{"formula": "distorted cubic TaN(100), bare", "case": "reaction Hf(NMe2)4 → Hf(NMe2)3* + NMe2* (Hf(NMe2)4 = tetrakis(dimethylamido)hafnium) at a full inhibitor layer of ethanol (bound by EtOH → C2H5O* + ½ H2; 7.8 per nm²), less one molecule per cell,, surface cell area 1.54 nm²", "xc": "r2SCAN+rVV10", "remark": "not checked against measurements; a structure isn't fully relaxed; from a constrained structure, not a true saddle; its electronic state is in doubt; the ideal slab's distortion is peculiar to this cell; the inhibitors move aside, over an unknown barrier", "activation barrier (from the adsorbed state) [eV]": 3.81}
{"formula": "Si(100)-(2×1), with one Cl on each dimer atom", "case": "reaction Ru(tmm)(CO)3 → Ru(tmm)(CO)2* + CO (Ru(tmm)(CO)3 = tricarbonyl(trimethylenemethane)ruthenium), 1.18 nm² cell", "xc": "r2SCAN+rVV10", "remark": "this method missed its lab check on barriers", "activation barrier (from the adsorbed state) [eV]": 1.88, "transition-state energy (relative to the separated reactants) [eV]": 1.51}
{"formula": "clean TiN(100)", "case": "reaction Ru(tmm)(CO)3 → Ru(tmm)(CO)2* + CO* (Ru(tmm)(CO)3 = tricarbonyl(trimethylenemethane)ruthenium) at a full inhibitor layer of diethyl disulfide (bound by Et2S2 → 2 C2H5S*; 2.8 per nm²), 1.78 nm² surface unit cell, gas-phase pressure of 10 Pa", "xc": "transition-state theory on r2SCAN+rVV10", "remark": "not checked against measurements; its electronic state is in doubt; with estimated vibrations", "Arrhenius activation energy of the reaction from the adsorbed state (250 °C) [eV]": 2.38, "log10 of the prefactor of the reaction from the adsorbed state in s⁻¹ (250 °C)": 11.3, "log10 of the rate constant of the reaction from the adsorbed state in s⁻¹ (250 °C)": -11.6, "log10 of the forward rate per site in s⁻¹, ignoring the reverse reaction (250 °C)": -21.4}
{"formula": "bare W(110) slab", "case": "WF6 adsorbed on a full inhibitor layer of acetic acid (bound by AcOH → C2H3O2* + ½ H2; 7.4 per nm²), less one molecule per cell,, surface cell area 1.48 nm²", "xc": "r2SCAN+rVV10", "remark": "the adsorbed precursor is ionized, so this holds only at about one per cell", "shortest distance from the molecule's F to an inhibitor's H [Å]": 2.29, "height of the precursor's W above the undisturbed layer's top heavy atom [Å]": 3.3, "net Bader charge of the adsorbed molecule [e]": -0.62}
{"formula": "amorphous Si3N4 with 4.3 NH2 and 4.3 NH per nm²", "case": "reaction N-[C6H12BO2]* + Hf(NMe2)4 → N-Hf(NMe2)3* + [C6H12BO2]NMe2 (Hf(NMe2)4 = tetrakis(dimethylamido)hafnium) at a full inhibitor layer of pinacolborane (bound by HBpin + H* → BC6H12O2* + H2; 1.7 per nm²), 1.16 nm² cell, gas at 10 Pa", "xc": "transition-state theory on optB88-vdW//r2SCAN+rVV10", "remark": "not checked against measurements; its edge-sharing tetrahedra may be unusually reactive; one patch of a glass that a learned potential made; the slab has a lower form; with estimated vibrations", "log10 of the rate constant of the reaction from the adsorbed state in s⁻¹ (250 °C)": -13.6}
{"formula": "bare Cu(111) slab", "case": "tricarbonyl(1,3-cyclohexadiene)ruthenium adsorbed on a full inhibitor layer of aniline (bound by aniline → C6H6N* + ½ H2; 5.4 per nm²), less one molecule per cell,, surface cell area 1.48 nm²", "xc": "optB88-vdW//r2SCAN+rVV10", "remark": "not checked against measurements", "molecular adsorption energy (negative if bound) [eV]": -0.66}
{"formula": "bare Ru(0001) slab", "case": "reaction C3H4F3S* → C3H4F3* + S* at a full inhibitor layer of CF3C2H4SH (bound by CF3C2H4SH → C3H4SF3* + ½ H2; 5.7 per nm²), surface cell area 1.57 nm²", "xc": "r2SCAN+rVV10", "S-C distance at the transition state (a bond that the reaction breaks) [Å]": 2.39, "lower bound on the transition state's imaginary frequency [cm-1]": 183, "zero-point correction to the activation barrier [eV]": -0.07}
{"formula": "(-111) facet of monoclinic HfO2 bearing 2.3 terminal and 6.9 bridging chlorine atoms per square nanometer", "case": "reaction Cl* + Hf(MeCp)2Me(OMe) → Me* + Hf(MeCp)2Cl(OMe) (Hf(MeCp)2Me(OMe) = methoxo(methyl)bis(methylcyclopentadienyl)hafnium), 1.31 nm² surface unit cell, gas-phase pressure of 10 Pa", "xc": "transition-state theory on optB88-vdW//r2SCAN+rVV10", "remark": "r2SCAN+rVV10 missed its lab check on sticking probabilities; includes the strain of a crowded layer", "Arrhenius activation energy of the reaction from the adsorbed state (250 °C) [eV]": 1.76, "log10 of the rate constant of the reaction from the adsorbed state in s⁻¹ (250 °C)": -6.2, "log10 of the reverse rate constant in s⁻¹ (250 °C)": -4.7, "log10 of the reaction probability per collision (250 °C)": -16.9}
{"formula": "amorphous MoO3 with 4.1 OH/nm² (native-oxide model for Mo) after O-H* + MoF6 → O-MoF5* + HF", "case": "H2 adsorbed, surface cell area 1.46 nm²", "xc": "optB88-vdW//r2SCAN+rVV10", "remark": "not checked against measurements; one patch of a glass that a learned potential made; the precursor's own reaction is doubtful", "molecular adsorption energy (negative if bound) [eV]": -0.11}
{"formula": "bare Mo(110)", "case": "MoCl5 adsorbed on a full inhibitor layer of benzenethiol (bound by PhSH → C6H5S* + ½ H2; 2.0 per nm²), 1.54 nm² cell", "xc": "transition-state theory on r2SCAN+rVV10", "remark": "not checked against measurements; with estimated vibrations", "log10 of the prefactor of molecular desorption in s⁻¹ (400 °C)": 18.1}
{"formula": "(0001) facet of hexagonal La2O3 bearing 10.0 hydroxyl (OH) groups per square nanometer", "case": "reaction O-H* + Ru(tmm)(CO)3 → O-Ru(CO)3(tmm·H)* (Ru(tmm)(CO)3 = tricarbonyl(trimethylenemethane)ruthenium), 1.20 nm² surface unit cell, gas-phase pressure of 10 Pa", "xc": "transition-state theory on r2SCAN+rVV10", "remark": "this method missed its lab check on sticking probabilities; includes a rearrangement of the surface; the saddle may be that of another motion; the slab has a lower form; the surface has many forms, and lower ones may exist; with estimated vibrations", "log10 of the prefactor of the reaction from the adsorbed state in s⁻¹ (250 °C)": 11.9, "log10 of the rate constant of the reaction from the adsorbed state in s⁻¹ (250 °C)": 2.8}
{"formula": "bare NiSi(010), in the setting Pnma, whose b is the shortest axis", "case": "reaction [C4H9S]* + Ru(EtCp)2 → EtCp* + [C4H9S]Ru(EtCp) (Ru(EtCp)2 = bis(ethylcyclopentadienyl)ruthenium) at a full inhibitor layer of butanethiol (bound by BuSH → C4H9S* + H*; 4.4 per nm²), less one molecule per cell,, 1.13 nm² cell, gas at 10 Pa", "xc": "transition-state theory on optB88-vdW//r2SCAN+rVV10", "remark": "not checked against measurements; from a constrained structure, not a true saddle; the reference layer relaxed to a lower form; the slab has a lower form; with estimated vibrations", "log10 of the net rate per site in s⁻¹, ignoring competing reactions (150 °C)": -33.2, "log10 of the net rate per site in s⁻¹, ignoring competing reactions (250 °C)": -27.1, "log10 of the net rate per site in s⁻¹, ignoring competing reactions (350 °C)": -23.0}
{"formula": "bare TiC(100) versus amorphous SiO2 with 4.1 OH per nm²", "case": "initial uptake of RuO4 with no inhibitor, precursor at 10 Pa", "xc": "transition-state theory on optB88-vdW//r2SCAN+rVV10 (no better than guessing on published processes)", "remark": "r2SCAN+rVV10 missed its lab check on sticking probabilities; first steps on ideal surfaces, not a film's selectivity; one patch of a glass that a learned potential made; the limits are for a further step that takes 1 s or no time; the slab has a lower form; this approach missed its lab check on selectivity; uptake on TiC(100) may be too high", "lower limit of log10 of the uptake rate on TiC(100) over that on SiO2 (150 °C)": 10.1, "lower limit of log10 of the uptake rate on TiC(100) over that on SiO2 (250 °C)": 9.0, "lower limit of log10 of the uptake rate on TiC(100) over that on SiO2 (350 °C)": 8.2, "upper limit of log10 of the uptake rate on TiC(100) over that on SiO2 (150 °C)": 22.2, "upper limit of log10 of the uptake rate on TiC(100) over that on SiO2 (250 °C)": 21.1, "upper limit of log10 of the uptake rate on TiC(100) over that on SiO2 (350 °C)": 20.3}
{"formula": "bare Co(0001) slab", "case": "reaction CoCp2 → Co(C5H5)* + C5H5* (CoCp2 = bis(cyclopentadienyl)cobalt) at a full inhibitor layer of acetic acid (bound by AcOH → C2H3O2* + ½ H2; 6.8 per nm²), 1.47 nm² surface unit cell, gas-phase pressure of 10 Pa", "xc": "transition-state theory on optB88-vdW//r2SCAN+rVV10", "remark": "not checked against measurements; a structure isn't fully relaxed; a surface atom is drawn up, over an unknown barrier; from a constrained structure, not a true saddle; its electronic state is in doubt; the final products' energy is unknown; with estimated vibrations", "log10 of the net rate per site in s⁻¹, ignoring competing reactions (150 °C)": -45.2, "log10 of the net rate per site in s⁻¹, ignoring competing reactions (250 °C)": -36.8, "log10 of the net rate per site in s⁻¹, ignoring competing reactions (350 °C)": -31.1}
{"formula": "a-Ta2O5 with a surface OH coverage of 4.7 per nm²", "case": "(1,3-cyclohexadiene)(p-cymene)ruthenium adsorbed, surface cell area 1.27 nm²", "xc": "r2SCAN+rVV10", "remark": "not checked against measurements; one patch of a glass that a learned potential made; the slab has a lower form", "molecular adsorption energy (negative if bound) [eV]": -1.50}
{"formula": "alpha-cristobalite SiO2(101) with 4.9 surface hydroxyls per nm² present as single silanols", "case": "reaction O-H* + Ru(tmm)(CO)3 → O-Ru(CO)3(tmm·H)* (Ru(tmm)(CO)3 = tricarbonyl(trimethylenemethane)ruthenium) at a full inhibitor layer of (dimethylamino)trimethylsilane (bound by SiMe3(NMe2) + H* → SiC3H9* + C2H7N; 2.5 per nm²), surface cell area 1.63 nm²", "xc": "ωB97M-V//r2SCAN+rVV10", "remark": "not checked against measurements", "reaction energy (from the separated reactants to the adsorbed products) [eV]": 0.65}
{"formula": "bare Pt(111) slab", "case": "MoCl5 adsorbed on a full inhibitor layer of pyridine (bound by pyridine → C5H4N* + ½ H2; 4.2 per nm²), surface cell area 1.67 nm²", "xc": "optB88-vdW//r2SCAN+rVV10", "remark": "not checked against measurements; the adsorbed precursor is ionized, so this holds only at about one per cell", "molecular adsorption energy (negative if bound) [eV]": -2.14}
{"formula": "clean CoSi2(111) surface with Si-Co-Si trilayer termination", "case": "reaction Hf(NMe2)4 → Hf(NMe2)3* + NMe2* (Hf(NMe2)4 = tetrakis(dimethylamido)hafnium) at a full inhibitor layer of aniline (bound by aniline → C6H6N* + H*; 3.6 per nm²), less one molecule per cell,, 1.10 nm² surface unit cell, gas-phase pressure of 10 Pa", "xc": "transition-state theory on rev-vdW-DF2//r2SCAN+rVV10", "remark": "not checked against measurements; from a constrained structure, not a true saddle; the product can fall back, so it assumes a further step that takes 1 s; with estimated vibrations", "log10 of the net rate per site in s⁻¹, ignoring competing reactions (150 °C)": -41.5, "log10 of the net rate per site in s⁻¹, ignoring competing reactions (250 °C)": -37.6, "log10 of the net rate per site in s⁻¹, ignoring competing reactions (350 °C)": -35.0}
{"formula": "amorphous WO3 with 4.1 OH/nm² (model of the native oxide on W)", "case": "inhibitor layer of trimethoxy(propyl)silane (bound by Si(nPr)(OMe)3 + H* → SiC5H13O2* + CH4O), surface cell area 1.46 nm²", "xc": "HSE06-D3(BJ)//r2SCAN+rVV10", "remark": "r2SCAN+rVV10 missed its lab check on layers' densities and losses; one patch of a glass that a learned potential made", "saturation coverage (until sites run out or further molecules gain over 0.5 eV less than the first) [molecules per nm²]": 2.0}
{"formula": "amorphous Al2O3 with 7.2 OH per nm²", "case": "MoCl5 adsorbed on a full inhibitor layer of benzoic acid (bound by PhCOOH + OH* → C7H5O2* + H2O; 4.5 per nm²), 1.11 nm² cell", "xc": "optB88-vdW//r2SCAN+rVV10", "remark": "not checked against measurements; one patch of a glass that a learned potential made; the slab has a lower form", "molecular adsorption energy (negative if bound) [eV]": -0.69}
{"formula": "a-Si2N2O with mixed termination (1.7 NH2 + 3.4 OH + 3.4 NH per nm²)", "case": "reaction O-H* + Hf(NMe2)4 → O-Hf(NMe2)3* + HNMe2 (Hf(NMe2)4 = tetrakis(dimethylamido)hafnium) at a full inhibitor layer of (dimethylamino)trimethylsilane (bound by SiMe3(NMe2) + H* → SiC3H9* + C2H7N; 2.5 per nm²), less one molecule per cell,, 1.18 nm² surface unit cell, gas-phase pressure of 10 Pa", "xc": "transition-state theory on r2SCAN+rVV10", "remark": "not checked against measurements; its edge-sharing tetrahedra may be unusually reactive; one patch of a glass that a learned potential made; the slab has a lower form; with estimated vibrations", "Arrhenius activation energy of the reaction from the adsorbed state (250 °C) [eV]": 0.45, "log10 of the prefactor of the reaction from the adsorbed state in s⁻¹ (250 °C)": 8.5, "log10 of the rate constant of the reaction from the adsorbed state in s⁻¹ (250 °C)": 4.2, "log10 of the reverse rate constant in s⁻¹ (250 °C)": 6.4, "log10 of the reaction probability per collision (250 °C)": -8.0}
{"formula": "bare Ru(0001) versus amorphous TiO2 with 4.1 OH per nm²", "case": "initial uptake of bis(2,4-dimethylpentadienyl)ruthenium with no inhibitor, precursor at 10 Pa", "xc": "transition-state theory on r2SCAN+rVV10 (no better than guessing on published processes)", "remark": "this method missed its lab check on sticking probabilities; first steps on ideal surfaces, not a film's selectivity; one patch of a glass that a learned potential made; this approach missed its lab check on selectivity; uptake on Ru(0001) may be too high; uptake on TiO2 may be too high", "log10 of the uptake rate on Ru(0001) over that on TiO2 (250 °C)": 1.3, "log10 of the uptake rate on Ru(0001) over that on TiO2 (350 °C)": 1.7}
{"formula": "disordered RuO2/Ru(0001) with 3.8 OH nm⁻², a stand-in for ruthenium's native oxide", "case": "reaction O-H* + MoO2Br2 → O-MoO2Br* + HBr, 1.57 nm² surface unit cell, gas-phase pressure of 10 Pa", "xc": "transition-state theory on optB88-vdW//r2SCAN+rVV10", "remark": "r2SCAN+rVV10 missed its lab check on sticking probabilities; its electronic state is in doubt; one patch of a glass that a learned potential made; the product isn't quite the equation's", "log10 of the reverse rate constant in s⁻¹ (250 °C)": 12.0}
{"formula": "bare Rh(111) slab", "case": "reaction Hf(NMe2)4 → Hf(NMe2)3* + NMe2* (Hf(NMe2)4 = tetrakis(dimethylamido)hafnium) at a full inhibitor layer of (dimethylamino)trimethylsilane (bound by SiMe3(NMe2) → SiC5H14N* + ½ H2; 2.0 per nm²), 0.99 nm² surface unit cell, gas-phase pressure of 10 Pa", "xc": "transition-state theory on rev-vdW-DF2//r2SCAN+rVV10", "remark": "not checked against measurements; a surface atom is drawn up, over an unknown barrier; from a constrained structure, not a true saddle; its electronic state is in doubt; r2SCAN+rVV10's magnetism here may be an artefact; the final products' energy is unknown; with estimated vibrations", "log10 of the net rate per site in s⁻¹, ignoring competing reactions (150 °C)": -44.0, "log10 of the net rate per site in s⁻¹, ignoring competing reactions (250 °C)": -36.9, "log10 of the net rate per site in s⁻¹, ignoring competing reactions (350 °C)": -32.1}